{"formula": "InGaZnO4 in a low-density amorphous state at 4.75 g/cm³", "case": "Ga atom (bonded to 4 O at 1.82 to 1.95 Å), pristine, quenched model 6", "xc": "LAK on r2SCAN geometries", "remark": "such values missed their lab check; a learned potential made the glass", "NQCC C_Q for Ga-71 [MHz]": -23.0}
{"formula": "Ga2O3 in the amorphous phase", "case": "Ga atom (bonded to 4 O; 3.93 Å from the defect) at an O vacancy (charge 0; the missing O was bonded to 2 Ga; nearest metals Ga at 1.3 Å, Ga at 1.6 Å, Ga at 3.0 Å, Ga at 3.5 Å and Ga at 3.7 Å)", "xc": "HSE06 on r2SCAN geometries", "remark": "such values missed their lab check; a learned potential made the glass; includes a lasting rearrangement of the glass", "NQCC C_Q for Ga-71 [MHz]": -20.2}